CsCuGe<sub>2</sub> [P4<sub>2</sub>/mmc, no. 131]
functional: DFT-r2SCAN
theoretical band gap: 0.69 eV

Li2LaBiSe4 [P2/m]
functional: DFT-HSE06
theoretical band gap: 1.97 eV

tungstenite (tungsten disulphide) [P6<sub>3</sub>/mmc, no. 194], +2.25% shear deformation between [0001] and [1-100]
functional: GFN1-xTB (tight binding)
remark: doubtful: it relaxed to a cell whose proportions differ from the given one's by over 8%
theoretical band gap: 1.84 eV
observed: unstrained WS2 (layer-type, P63/mmc): band gap = 1.35 eV

Cu2InAlO4 [C2/m]
functional: GW (G0W0 from HSE06)
theoretical band gap: 2.83 eV